Computed values

Compound & System & Theory & Remark & ΔG° at 25 °C [kJ mol⁻¹] \\
\hline
aqueous conversion of [Cd(C3H4N2)(H2O)5]²⁺ (octahedral, singlet, ligand bound by 1 ring N, protonated at ring N) to [Cd(C3H4N2)(H2O)6]²⁺ (pentagonal bipyramidal, singlet, ligand bound by 1 ring N, protonated at ring N) & balanced by liquid water; ligand, in any protonation state: imidazole & ωB97M-V/SMD//B3LYP-D4 with 12 explicit outer waters and a learned potential's vibrations & not checked against measurements; unsure by about 10 kJ/mol & 14.0 \\
aqueous conversion of [Ti(C3H6NO2)(OH)3(H2O)] (distorted octahedral, singlet, ligand bound by 1 amine N and 1 carboxyl O) to [Ti(C3H7NO2)(OH)4] (trigonal bipyramidal, singlet, ligand bound by 1 carboxyl O, protonated at amine N) & balanced by liquid water; ligand, in any protonation state: β-alaninate & PBE0-D3(BJ)/SMD//B3LYP-D4 with no outer waters & not checked against measurements & -8.5 \\
aqueous conversion of [SrF(OH)(H2O)6] (distorted dodecahedral, singlet) to [SrF(OH)(H2O)4] (trigonal prismatic, singlet) & liquid water as the balancing species & ωB97M-V/SMD//B3LYP-D4 with no outer waters & not checked against measurements & 8.6 \\
aqueous conversion of [Ge(C3H4O3)(OH)2(H2O)] (trigonal bipyramidal, singlet, ligand bound by 1 alcohol O and 1 carboxyl O) to [Ge(C3H5O3)(OH)3] (tetrahedral, singlet, ligand bound by 1 alcohol O, protonated at carboxyl O) & balanced by liquid water; ligand, in any protonation state: L-lactate & r2SCAN-D4/SMD//B3LYP-D4 with no outer waters & not checked against measurements & 9.2 \\
aqueous conversion of [Zn(CH4N2S)(H2O)5]²⁺ (octahedral, singlet, ligand bound by 1 S) to [Zn(CH4N2S)(H2O)3]²⁺ (tetrahedral, singlet, ligand bound by 1 S) & balanced by liquid water; ligand, in any protonation state: thiourea & ωB97M-V/SMD//B3LYP-D4 with no outer waters & not checked against measurements & 10.4 \\
aqueous conversion of [Ga(C6H5O7)(OH)(H2O)2]⁻ (octahedral, singlet, ligand bound by 1 alcohol O and 2 carboxyl O, protonated at carboxyl O) to [Ga(C6H6O7)(OH)2]⁻ (tetrahedral, singlet, ligand bound by 1 alcohol O and 1 carboxyl O, protonated at carboxyl O ×2) & balanced by liquid water; ligand, in any protonation state: citrate & r2SCAN-D4/SMD//B3LYP-D4 with no outer waters & not checked against measurements & 15.7 \\
aqueous conversion of [Hf(C2H5NO2)(OH)2(H2O)3]²⁺ (distorted pentagonal bipyramidal, singlet, ligand bound by 2 carboxyl O, protonated at amine N) to [Hf(C2H5NO2)(OH)2(H2O)3]²⁺ (octahedral, singlet, ligand bound by 1 carboxyl O, protonated at amine N) & ligand, in any protonation state: glycinate & LC-ωPBE-D3(BJ)/SMD//B3LYP-D4 with no outer waters & not checked against measurements & -6.5 \\
aqueous conversion of [Cd(C2H8N2)(H2O)4]²⁺ (octahedral, singlet, ligand bound by 2 amine N) to [Cd(C2H8N2)(H2O)2]²⁺ (tetrahedral, singlet, ligand bound by 2 amine N) & balanced by liquid water; ligand, in any protonation state: ethylenediamine & r2SCAN-D4/SMD//B3LYP-D4 with no outer waters & not checked against measurements & 26.8 \\
aqueous conversion of [Zn(C2H3N3)2(H2O)4]²⁺ (octahedral, singlet, ligand bound by 2 ring N, protonated at ring N ×2) to [Zn(C2H3N3)2(H2O)3]²⁺ (trigonal bipyramidal, singlet, ligand bound by 2 ring N, protonated at ring N ×2) & balanced by liquid water; ligand, in any protonation state: 1,2,4-triazole & PBE0-D3(BJ)/SMD//B3LYP-D4 with no outer waters & not checked against measurements & -4.7 \\
the aqueous conversion of [Cu(C5H7O2)(H2O)] (distorted T-shaped, singlet, ligand bound by 2 carbonyl O) to [Cu(C5H7O2)(H2O)2] (tetrahedral, singlet, ligand bound by 2 carbonyl O) & balanced by liquid water; ligand, in any protonation state: acetylacetonate & ωB97M-V/SMD//B3LYP-D4 with no outer waters & not checked against measurements & 12.8 \\
aqueous conversion of [Ti(C2O4)(OH)3(H2O)]⁻ (distorted octahedral, singlet, ligand bound by 2 carboxyl O) to [Ti(C2O4)(OH)3]⁻ (trigonal bipyramidal, singlet, ligand bound by 2 carboxyl O) & balanced by liquid water; ligand, in any protonation state: oxalate & LC-ωPBE-D3(BJ)/SMD//B3LYP-D4 with no outer waters & not checked against measurements & 0.8 \\
aqueous conversion of [ZrBr(OH)3(H2O)2] (distorted octahedral, singlet) to [ZrBr(OH)3(H2O)3] (pentagonal bipyramidal, singlet) & liquid water as the balancing species & ωB97M-V/SMD//B3LYP-D4 with no outer waters & not checked against measurements & 38.4 \\
aqueous conversion of [Fe(C4H5NO4)(H2O)3]⁺ (octahedral, sextet, ligand bound by 1 amine N and 2 carboxyl O) to [Fe(C4H6NO4)(OH)(H2O)4]⁺ (octahedral, sextet, ligand bound by 1 carboxyl O, protonated at amine N) & balanced by liquid water; ligand, in any protonation state: L-aspartate & ωB97M-V/SMD//B3LYP-D4 with 12 explicit outer waters and a learned potential's vibrations & not checked against measurements; unsure by about 10 kJ/mol & 2.0 \\
the aqueous conversion of [Cu(NH3)(H2O)2]⁺ (distorted T-shaped, singlet) to [Cu(NH3)(H2O)]⁺ (linear, singlet) & balanced by liquid water & LC-ωPBE-D3(BJ)/SMD//B3LYP-D4 with no outer waters & not checked against measurements & -4.7 \\
aqueous conversion of [RuF5(OH)]³⁻ (octahedral, doublet) to [RuF5(OH)]³⁻ (octahedral, quartet) & - & ωB97M-V/SMD//B3LYP-D4 with no outer waters & not checked against measurements & 73.5 \\
aqueous conversion of [Sc(C2O4)(H2O)5]⁺ (capped trigonal prismatic, singlet, ligand bound by 2 carboxyl O) to [Sc(C2O4)(H2O)4]⁺ (octahedral, singlet, ligand bound by 2 carboxyl O) & balanced by liquid water; ligand, in any protonation state: oxalate & PBE0-D3(BJ)/SMD//B3LYP-D4 with no outer waters & not checked against measurements & -0.4 \\